Formula; Symmetry; Case; Theory; Remark; Result
non-crystalline HfO2 layer over a non-crystalline In3GaZn2O8 underlayer; -; "Zn atom (bonded to 4 O at 1.90 to 2.07 Å; 6.1 Å into the amorphous In3GaZn2O8 from the interface) in a stack"; PBEsol ΔSCF on HSE06 geometries; "atoms' shifts narrowly missed their lab check; one small model of the interface"; "Zn 2p core-electron binding energy shift (ΔCEBE), with the a-In3GaZn2O8 interior average set to zero 0.09 eV; initial-state shift ΔEB of the Zn 2p level relative to its mean in the interior of the amorphous In3GaZn2O8 0.14 eV; electronic relaxation contribution to the Zn 2p BE shift from the average over interior zinc atoms of the amorphous In3GaZn2O8 -0.05 eV"
wurtzite ZnO; P63mc; Zr on Zn's site, charge +2, atom: Zn with 4 O at 1.93 to 2.08 Å, 3.3 Å from the defect; PBEsol ΔSCF on r2SCAN geometries; such values missed their lab check, which had only other elements; Zn 2p binding energy shift with respect to the pristine bulk 0.99 eV
amorphous oxide with a metal composition of In:Ga:Zn = 2:1:2; -; nearest metal to an H on metal at an O vacancy holding one H (charge +1); HSE06 ΔSCF on r2SCAN geometries; "not checked against measurements; a learned potential made the glass; without the cell's charged background, about 0.2 eV higher per unit of positive charge; some sites include a lasting rearrangement of the glass"; "site-averaged Zn 2p CLS (4 Zn sites, site BE minus mean Zn BE in the defect-free film) 0.44 eV; ΔEB(Zn 2p) relative to the Zn average in the defect-free film (minimum of 4 Zn sites) 0.04 eV; highest Zn 2p core-level shift among 4 Zn sites, relative to the mean Zn 2p binding energy of the defect-free film 0.68 eV"
amorphous oxide with a metal composition of In:Ga:Zn = 4:2:3; -; "Zn atom (with a share of the trapped electrons; neighbours O at 1.93, 2.00 and 2.08 Å; nearest metal In at 2.52 Å; 1.8 Å from the defect) at an O vacancy holding one H (charge -1; as H on metal; the missing O was bonded to 1 In, 1 Ga and 1 Zn; nearest metals Zn at 1.8 Å, In at 1.8 Å, In at 2.8 Å, In at 2.9 Å and Ga at 3.1 Å)"; HSE06 ΔSCF on r2SCAN geometries; "not checked against measurements; a learned potential made the glass; metals trap two of the electrons, and in HSE06 such forms are almost never as stable as charge +1; without the cell's charged background, about 0.2 eV higher per unit of positive charge"; Zn 2p XPS binding energy shift vs. the mean over Zn atoms in the defect-free film -0.18 eV